Calculated properties

| compound | space group | case | method | remark | result | experiment |
|---|---|---|---|---|---|---|
| beta-HgB₄O₇ | - | - | HSE06 hybrid DFT | - | formation energy from the elements -2.10 eV atom⁻¹ | - |
| Sc₂MgO | P6₃/mmc, no. 194 | - | r2SCAN+rVV10 | - | average surface energy γ_avg of the Wulff particle 1.26 J m⁻²; proportion of the equilibrium particle surface occupied by the dominant facet type 49 %; Wulff shape flatness 1; particle elongation (Gibbs–Wulff construction) 1.08; sphericity of the Wulff shape 0.96; formation energy at a particle size of 5 nm -1.425 eV atom⁻¹ | - |
| Sc23ReSe24S24 | P1 | - | r2SCAN meta-GGA | the magnetic order is undecided | maximum local magnetic moment 1.25 Bohr magnetons; volume magnetization μ0M 0.02 T; E(lowest non-FM order) − E(FM) 0.0 meV per magnetic atom | - |
| CuHg₂InSe₄ | Cm, no. 8 | neutral missing Se atom | r2SCAN+rVV10 | - | ΔM_tot per vacancy 0.00 Bohr magnetons | - |
| Ba7Eu(O2)8 | Cm | - | PBE0 | the magnetic order is undecided | maximum local magnetic moment 6.80 Bohr magnetons; volume magnetization μ0M 0.21 T; E(lowest non-FM order) − E(FM) 0.0 meV per magnetic atom | - |
| Zr₈C₂N₃ | C2/m, no. 12 | - | r2SCAN meta-GGA | - | bulk modulus B0 181 GPa | - |
| AgInSeS | I2₁2₁2₁, no. 24 | neutral missing In atom, under indium-rich conditions | r2SCAN+rVV10 | - | formation energy 3.99 eV | - |
| CaNi₇O₁₂ | Im3̄, no. 204 | - | r2SCAN meta-GGA | - | maximum local magnetic moment 0.86 Bohr magnetons; volume magnetization μ0M 0.39 T; magnitude of the spin polarization at the Fermi level 100 %; E(lowest non-FM order) − E(FM) 7 meV per magnetic atom | - |
| MgZr₂N | R3̄m, no. 166 | Cl interstitial | r2SCAN meta-GGA | - | binding energy Eb of one inserted Cl atom 1.18 eV; relaxation volume of one Cl interstitial 8.7 Å³; net spin moment change of the simulation cell after inserting one chlorine atom 0.00 Bohr magnetons | - |
| CuZnGaSe3 | Cm | - | r2SCAN meta-GGA | - | formation energy from the elements -0.65 eV atom⁻¹ | - |
| Y2AgTe | Cmcm | (010) surface | r2SCAN+rVV10 | - | E_vac − EF 3.62 eV | - |
| TaPd₂ | Immm, no. 71 | (001) face | BEEF-vdW, on RPBE's structures | - | E_ads(O) from BEEF-vdW -1.10 eV | - |
| Sc₃TiNi₄ | P4/mmm, no. 123 | - | r2SCAN meta-GGA | - | density 5.76 g/cm3; energy relative to competing phases 23 meV per atom; energy of cohesion 4.86 eV atom⁻¹; DOS at EF 0.64 per eV per atom | - |
| KGeP | P63mc | - | r2SCAN+rVV10 | - | volume 24.8 Å^3/atom | - |
| Ti5N2 | C2/c | - | RPBE | −3.07 eV and −3.35 eV on other faces | E_ads(O) from RPBE -3.073 eV | - |
| TiGeTe₄ | P2/m, no. 10 | - | r2SCAN+D4 | - | net spin moment 0.00 μB per atom | - |
| marcasite RuP₂ | - | - | HSE06 hybrid DFT | - | computed Eg 1.06 eV | optical gap 0.8 eV (single crystal, 298 K, contains 0.85 wt% Sn from flux, optical absorption edge) |
| HfZr₂N₃ | P3̄m1, no. 164 | - | DFT (PBEsol) | - | volume 11.7 Å^3/atom | - |
| Cs₁₂Hg₁₁SnSb₁₂Se₃₆ | Cm, no. 8 | - | HSEsol | - | formation energy from the elements -0.60 eV atom⁻¹ | - |
| CaGe₂O₅ | P1̄, no. 2 | - | HSE06 hybrid DFT | - | computed Eg 4.61 eV | - |
| LaMg₄Rh₂ | P4₂/mnm, no. 136 | - | r2SCAN meta-GGA | - | bulk modulus B0 69 GPa | - |
| Cu₂InAlS₄ | I4̄, no. 82 | - | r2SCAN+rVV10 | - | bulk modulus B0 84 GPa | - |
| Zn₃Ga₂Se₆ | C2, no. 5 | missing Se atom | r2SCAN, against HSE06's band edges | - | donor energy level below the bottom of the conduction band 1.37 eV; depth ΔE of the deepest defect level from the closer of Ec and Ev 0.80 eV | - |
| Sr8Pd23AuO32 | I-4m2 | (100) surface | r2SCAN meta-GGA | - | E_surf 1.89 J m⁻² | - |